Within LAK + Landauer transport, the Σ19 (116)[1-10] symmetric tilt grain boundary in fcc Ir (remark: the same calculation in r2SCAN missed its lab check; may include another fault beside the boundary; may depend on the cell's size) is found to have a resistance-area product of 0.672 fΩ m², an average reflection probability R of 57.5 % and a specific Landauer conductance (per unit area) of 0.8557 ×10¹⁵ S/m².

Within r²SCAN + Landauer transport, the Σ9 (111)/(-1-15)[1-10] asymmetric tilt grain boundary in CsCl-type RuAl (remark: this method missed its lab check on pure metals' clean boundaries; may not be converged) is found to have a resistance-area product of 1.39 fΩ m², a mean electron reflectance with the (111) grain as the incident side of 66.3 %, a mean electron reflectance with the (-1-15) grain as the incident side of 63.9 % and a specific Landauer conductance (per unit area) of 0.4683 ×10¹⁵ S/m².

the (43-72) boundary between twin-related grains of close-packed hexagonal Ru was studied in PBEsol + Landauer transport (remark: the same calculation in r2SCAN missed its lab check), where its resistance-area product equals 0.602 fΩ m², its average reflection probability R equals 47.6 % and its specific Landauer conductance (per unit area) equals 0.7905 ×10¹⁵ S/m².

Within PBEsol + Landauer transport, the fcc rhodium (001) junction containing 15.6 oxygen atoms per square nanometre at the interface (bottom-up layer sequence, 0° between close-packed rows) (remark: the same calculation in r2SCAN missed its lab check on sharp joins of pure metals; an idealized interface) is found to have a resistance-area product of 0.584 fΩ m², an average reflection probability R of 57.9 % and a specific Landauer conductance (per unit area) of 0.9916 ×10¹⁵ S/m².

the Σ37 (750)[001] symmetric tilt grain boundary in bcc W was studied in PBEsol + SOC + Landauer transport (remark: the same calculation in r2SCAN missed its lab check), where its resistance-area product equals 1.35 fΩ m², its average reflection probability R equals 51.1 % and its specific Landauer conductance (per unit area) equals 0.3776 ×10¹⁵ S/m².

the Σ3 (111)[1-10] symmetric tilt grain boundary in bcc Mo was studied in LAK + Landauer transport (remark: the same calculation in r2SCAN missed its lab check), where its resistance-area product equals 0.804 fΩ m², its average reflection probability R equals 48.3 % and its specific Landauer conductance (per unit area) equals 0.6009 ×10¹⁵ S/m².

the (10-16)[1-210] symmetric tilt grain boundary of hcp Re was studied in PBEsol + Landauer transport (remark: the same calculation in r2SCAN missed its lab check; may depend on the cell's size; the boundary changed form in its last relaxation), where its resistance-area product equals 1.19 fΩ m², its average reflection probability R equals 63.9 % and its specific Landauer conductance (per unit area) equals 0.5375 ×10¹⁵ S/m².

Within r²SCAN + Landauer transport, the asymmetric 50.1° grain boundary (2 -3 0)/(-2 8 -7) (Σ39) in fcc Cu (remark: this method missed its lab check; a lower structure may exist; a form of nearly equal energy has another resistance) is found to have a resistance-area product of 0.228 fΩ m², an average reflection probability R of 21.0 % and a specific Landauer conductance (per unit area) of 0.9196 ×10¹⁵ S/m².

the antiphase boundary on (0 1 1) with displacement vector 1/2[1 0 0] in fluorite PtAl2 was studied in LAK + Landauer transport (remark: the same calculation in r2SCAN missed its lab check on pure metals' clean boundaries), where its resistance-area product equals 0.890 fΩ m², its average reflection probability R equals 44.5 % and its specific Landauer conductance (per unit area) equals 0.4997 ×10¹⁵ S/m².

Within LAK + Landauer transport, the relaxed (2 3 1) fault (1/2[1 -1 1] APB → R ≈ [0.28 -0.32 0.39]) in the CsCl-type phase of IrAl (remark: the same calculation in r2SCAN missed its lab check on pure metals' clean boundaries; it slid to another displacement vector as it relaxed; may not be converged) is found to have a resistance-area product of 5.89 fΩ m², an average reflection probability R of 62.5 % and a specific Landauer conductance (per unit area) of 0.1061 ×10¹⁵ S/m².

Within LAK + Landauer transport, the L12 Al3Sc(111) / 3.5 N atoms per nm² / L12 Al3Sc(111) junction (listed from the bottom up, close-packed rows parallel, the two leads twinned) (remark: the same calculation in r2SCAN missed its lab check on sharp joins of pure metals; an idealized interface) is found to have a resistance-area product of 1.71 fΩ m², an average reflection probability R of 47.9 % and a specific Landauer conductance (per unit area) of 0.2810 ×10¹⁵ S/m².

Within LAK + Landauer transport, the bcc Mo(110) / about 10 Å of melt-quenched Ta / bcc Mo(110) junction (lowest-energy of 2 small samples, layers listed bottom to top, close-packed rows parallel) (remark: the same calculation in r2SCAN missed its lab check on sharp joins of pure metals; a learned potential made the glass; the film has at least partly crystallized) is found to have a resistance-area product of 1.54 fΩ m², an average reflection probability R of 63.2 % and a specific Landauer conductance (per unit area) of 0.4106 ×10¹⁵ S/m².

Within r²SCAN + Landauer transport, the Σ67 (776)[1-10] symmetric tilt grain boundary in bcc Ta (remark: this method missed its lab check; may depend on the cell's size; may not be converged) is found to have a resistance-area product of 0.899 fΩ m², an average reflection probability R of 60.7 % and a specific Landauer conductance (per unit area) of 0.6756 ×10¹⁵ S/m².

the asymmetric 33.6° grain boundary (-2 -13 5)/(-3 -3 2) (Σ33) in CsCl-type RhAl was studied in r²SCAN + Landauer transport (remark: this method missed its lab check on pure metals' clean boundaries; a form of nearly equal energy has another resistance), where its resistance-area product equals 3.65 fΩ m², its mean electron reflectance with the (-2 -13 5) grain as the incident side equals 62.0 %, its mean electron reflectance with the (-3 -3 2) grain as the incident side equals 60.5 % and its specific Landauer conductance (per unit area) equals 0.1677 ×10¹⁵ S/m².

the Σ9 (110) twist grain boundary in fcc Al was studied in r²SCAN + Landauer transport (remark: this method missed its lab check), where its resistance-area product equals 0.481 fΩ m², its average reflection probability R equals 39.7 % and its specific Landauer conductance (per unit area) equals 0.8247 ×10¹⁵ S/m².

Within LAK + Landauer transport, the L12 Al3Sc(111) / about 5 Å of melt-quenched TiN / L12 Al3Sc(111) junction (the lowest in energy of 3 small samples, listed from the bottom up, close-packed rows parallel, the two leads aligned) (remark: the same calculation in r2SCAN missed its lab check on sharp joins of pure metals; a learned potential made the glass; the film has reacted with the leads) is found to have a resistance-area product of 4.87 fΩ m², an average reflection probability R of 72.4 % and a specific Landauer conductance (per unit area) of 0.1488 ×10¹⁵ S/m².

Within r²SCAN + Landauer transport, the (31-42) twin–matrix interface in MoP (structure type WC) (remark: this method missed its lab check on pure metals' clean boundaries) is found to have a resistance-area product of 2.13 fΩ m², an average reflection probability R of 57.8 % and a specific Landauer conductance (per unit area) of 0.2710 ×10¹⁵ S/m².

Within PBEsol + Landauer transport, the asymmetric 51.7° grain boundary (6 -8 5)/(2 0 -1) (Σ25) in CsCl-type NiAl (remark: the same calculation in r2SCAN missed its lab check on pure metals' clean boundaries; may depend on the cell's size; a form of nearly equal energy has another resistance; may not be converged) is found to have a resistance-area product of 0.637 fΩ m², a mean electron reflectance with the (6 -8 5) grain as the incident side of 41.4 %, a mean electron reflectance with the (2 0 -1) grain as the incident side of 38.4 % and a specific Landauer conductance (per unit area) of 0.6266 ×10¹⁵ S/m².

Within LAK + Landauer transport, the C11b MoSi2(110)/C11b MoSi2(110) interface containing 7.1 × 10¹⁴ O atoms/cm² (bottom-up layer sequence, 0° between close-packed rows) (remark: the same calculation in r2SCAN missed its lab check on sharp joins of pure metals; an idealized interface; sensitive to the cell, as the crystal has few channels; a lower structure may exist) is found to have a resistance-area product of 20.0 fΩ m², an average reflection probability R of 67.6 % and a specific Landauer conductance (per unit area) of 0.03377 ×10¹⁵ S/m².